Ce2 Cu1 In1 Pt1 (space group Pmc2_1, No. 26) | OFR2 (remark: doubtful: it includes the strain energy of another functional's geometry) | formation energy -0.65 eV atom⁻¹
Au3 Pd4 Ti4 (space group I4/mmm, No. 139) | r2SCAN | formation energy -0.61 eV atom⁻¹
Bi3 In1 S1 Se1 Te4 (space group Cm, No. 8) | r2SCAN+D3(BJ) | formation energy -0.33 eV atom⁻¹
Al1 Ce1 Ni1 Si3 (space group Cmcm, No. 63) | OFR2 (remark: doubtful: it includes the strain energy of another functional's geometry) | formation energy -0.47 eV atom⁻¹
γ-BeCu | PBEsol | formation energy -0.13 eV atom⁻¹
Ge1 Si5 W3 (space group Fmm2, No. 42) | r2SCAN | formation energy -0.22 eV atom⁻¹
Al2 Ba1 Ga2 O7 (space group P6_3/m, No. 176) | MACE-MPA-0 (machine-learned potential) | formation energy -2.68 eV atom⁻¹
As4 Cd2 Ge1 (space group Pnma, No. 62) | r2SCAN+rVV10 | formation energy -0.13 eV atom⁻¹
Pd1 Tl2 (space group I4/mcm, No. 140) | PET-OMat-S (machine-learned potential) | formation energy -0.13 eV atom⁻¹
ordered CsPbI1.5Br1.5 (space group Pmc2_1, No. 26) | mBEEF (remark: doubtful: it includes the strain energy of another functional's geometry) | formation energy -1.39 eV atom⁻¹
La4PdPSe2 (space group P2/m) | PBEsol | formation energy -1.55 eV atom⁻¹
Bi1 Sb1 Se1 Te2 (space group R3m, No. 160) | PET-OMat-S+D3(BJ) (machine-learned potential) | formation energy -0.21 eV atom⁻¹